Simulation summary

An atomically thin sheet of monoclinic In3GaTeSe3 (Cm, no. 8) (2-layer stack) was studied in optB88-vdW, where its theoretical band gap equals 1.0 eV.

Chlorine at the selenium position (ClSe) (next to 2 Hg and 2 Zn) in monoclinic Cd2Hg3ZnSe6 (Cm, no. 8) (Cl doping level: 16.7%) was studied in PBEsol+D3, where its theoretical E_gap (HOMO-LUMO) equals 0.000 eV.

An atomically thin sheet of monoclinic HfSnS4 (C2/m, no. 12) (1-layer) was studied in PBE+D3(BJ), where its energy of cleavage equals 0.3 J m-2.

The (110) surface of Ba2CaOsO6 (Fm-3m) (6.0 Å film) was studied in PBE, where its γ_surf equals 0.9 J m-2.

Within PBEsol, the (010) monoclinic Ge5STe4 surface (Cm, no. 8) (slab thickness = 8.2 Å) is found to have a CBM depth below vacuum of 4.1 eV.

Within PBE, the (010) surface of In4P2AsSb (Cm) (6.6 Å film) is found to have a mean nearest-neighbour distance of 2.620 angstrom, a film thickness (nucleus to nucleus) of 5.236 angstrom and a minimum interatomic distance of 2.536 angstrom.

the (001) monoclinic IrCoSi2 surface (P21, no. 4) (slab thickness = 18.5 Å) was studied in PBE, where its γ_surf equals 1.5 J m-2.

the (110) tetragonal Ba2Te3 surface (I41md, no. 109) (slab thickness = 4.7 Å) was studied in WC, where its CBM depth below vacuum equals 2.9 eV.